Computed values

Within HSE12s, the (010) surface of La6BiSe5 (C2/m) (19.5 Å film) is found to have a WF of 2.26 eV.
Zr replacing Sr (Zr_Sr) in Sr2PdCu3Sn4 (C222) (1 in 6) was studied in PET-OMAD-S (machine-learned potential), where its substitution energy E_sub equals 1.60 eV.